DFT results

Q: What does PET-OMat-S (machine-learned potential) give for ZrNbBi (space group Fmmm)?
A: The B_0 is 100 GPa.

Q: What does HSE06 give for the (112̄0) facet of caesium hexafluoroplatinate(IV) (Cs₂PtF₆) (space group P3̄m1) (9.3 Å film)?
A: The surface energy γ is 0.28 J/m².

Q: What does r2SCAN give for the neutral Bi vacancy (V_Bi) (6-fold site) in MnBi₂S₄ (space group C2/m) (28-atom cell) (remark: not the ground state)?
A: The net magnetic moment of the simulation cell (spin only) is 17 Bohr magnetons and the largest on-site spin moment is 4.414 Bohr magnetons.

Task: estimate the HSE06 result for a Cd-on-Pd substitution (Cd_Pd) (next to 4 Ag and 8 Pd) in Pd₃Ag (space group Cmmm) (1 in 27).
Answer: ΔE_sub -1.37 eV

Q: What does WC give for the neutral O vacancy (Vac_O) (site 2 of 4) in ZnV₂O₄ (space group R3m) (28-atom cell)?
A: The calculated ε(lowest unoccupied) − ε(highest occupied) is 0.000 eV.

Task: estimate the MS0 result for a neutral Mn-on-Ag antisite defect (Mn_Ag) in AgMnBr₃ (space group C2/m) (30-atom cell).
Answer: net magnetic moment of the simulation cell (spin only) 34 Bohr magnetons and largest on-site spin moment 4.522 Bohr magnetons

Task: estimate the optB86b-vdW result for a slab cut parallel to the (010) plane of WPt₃Ni (about 14 Å thick (on the ordered crystal's own axes)).
Answer: electron work function 5.47 eV

Q: What does LDA give for the (0001) surface of RhPd3As8 (space group R-3) (6.9 Å film) (remark: doubtful: it includes the strain energy of another functional's geometry)?
A: The surface energy γ is 1.49 J/m².